Simulation summary

- clean W(110) vs. a-Si₃N₄, σ(NH₂) = 4.3 nm⁻², σ(NH) = 4.3 nm⁻², initial uptake of tetrakis(dimethylamido)hafnium after the inhibitor 1-hexyne (100 Pa; a full layer wherever it stays), precursor at 10 Pa: transition-state theory on r2SCAN+rVV10 (no better than guessing on published processes) (remark: this method missed its lab check on sticking probabilities; first steps on ideal surfaces, not a film's selectivity; one patch of a glass that a learned potential made; the slab has a lower form; this approach missed its lab check on selectivity; uptake on W(110) is rough) log10 of the uptake rate on W(110) over that on Si3N4 (150 °C) -56.7, log10 of the uptake rate on W(110) over that on Si3N4 (250 °C) -46.2, log10 of the uptake rate on W(110) over that on Si3N4 (350 °C) -38.9